Formula & Space group & Method & Remark & Result \\
\hline
LiFeTi$_2$O$_6$ & R3, rhombohedral & rigid-ion Morse (force field) & not the ground state & G$_H$ 87.81 GPa; Hill Young's modulus E$_H$ 225.1 GPa; C11 334.1 GPa; C12 127.8 GPa; C13 85.86 GPa; C33 292.2 GPa \\
LiZrRhPb & F$\bar{4}$3m, cubic & BEEF-vdW & - & G$_H$ 49.96 GPa; Hill Young's modulus E$_H$ 130.0 GPa; C11 151.6 GPa; C12 87.24 GPa; C44 67.06 GPa \\
MgAg$_2$Se$_4$ & I4$_1$/a, tetragonal & DFT (PBEsol) & - & G$_H$ 15.09 GPa; Hill Young's modulus E$_H$ 41.50 GPa; C11 71.24 GPa; C12 32.61 GPa; C13 57.16 GPa; C33 101.3 GPa \\
MgScCu$_4$ & F$\bar{4}$3m, cubic & PET-OMat-S (machine-learned potential) & - & G$_H$ 43.78 GPa; Hill Young's modulus E$_H$ 114.1 GPa; C11 143.8 GPa; C12 73.18 GPa; C44 50.57 GPa; ν$_H$ 0.303 \\
MgCdZn3O5 & Imm2 & SevenNet-l3i5 (machine-learned potential) & - & G$_H$ 34.21 GPa; Hill Young's modulus E$_H$ 93.78 GPa; ν$_H$ 0.371; polycrystalline longitudinal sound velocity 5.659 km/s; transverse sound velocity v$_t$ of the polycrystalline aggregate 2.566 km/s; Debye temperature derived from elastic moduli 364.5 K \\
Cs$_2$HgS$_2$ & I4/mmm, tetragonal & PET-OMat-S (machine-learned potential) & - & G$_H$ 4.90 GPa; Hill Young's modulus E$_H$ 12.96 GPa; C11 19.11 GPa; C12 8.86 GPa; C13 6.36 GPa; C33 28.64 GPa \\
Hf$_2$WIn & P4/mmm, tetragonal & PET-OMat-S (machine-learned potential) & - & G$_H$ 56.14 GPa; Hill Young's modulus E$_H$ 145.8 GPa; C11 195.9 GPa; C12 94.92 GPa; C13 100.2 GPa; C33 129.8 GPa \\
K$_4$PdPtH$_4$ & Cmmm, orthorhombic & DFT (PBEsol) & - & G$_H$ 10.80 GPa; Hill Young's modulus E$_H$ 27.34 GPa; ν$_H$ 0.266; polycrystalline longitudinal sound velocity 2.970 km/s; transverse sound velocity v$_t$ of the polycrystalline aggregate 1.677 km/s \\
ScMgAl & Imma, orthorhombic & SevenNet-0 (machine-learned potential) & - & G$_H$ 27.25 GPa; Hill Young's modulus E$_H$ 73.09 GPa; ν$_H$ 0.341; polycrystalline longitudinal sound velocity 6.594 km/s; transverse sound velocity v$_t$ of the polycrystalline aggregate 3.239 km/s; Debye temperature derived from elastic moduli 395.6 K \\
ordered Mg$_{0.25}$Hg$_{0.25}$Zn$_{0.5}$Te$_{0.5}$Se$_{0.5}$ & C2, monoclinic & SevenNet-0 (machine-learned potential) & - & G$_H$ 14.34 GPa; Hill Young's modulus E$_H$ 38.75 GPa; Γ-point frequency of the computational cell's topmost phonon branch 258.9 cm^-1; MgHgZn$_2$Se$_4$–MgHgZn$_2$Te$_4$ mixing energy (I$\bar{4}$2m endmembers as reference) 9.941 meV atom⁻¹; ν$_H$ 0.351; polycrystalline longitudinal sound velocity 3.382 km/s \\
RbSnInCl$_6$ & P312, trigonal & HSE06 hybrid DFT & - & G$_H$ 3.51 GPa; Hill Young's modulus E$_H$ 9.66 GPa; C11 24.40 GPa; C12 19.86 GPa; C13 8.59 GPa; C33 11.50 GPa \\
AuVO$_3$ & Cm, monoclinic & DFT (PBEsol) & - & G$_H$ 20.89 GPa; Hill Young's modulus E$_H$ 57.71 GPa; ν$_H$ 0.382; polycrystalline longitudinal sound velocity 4.186 km/s; transverse sound velocity v$_t$ of the polycrystalline aggregate 1.832 km/s \\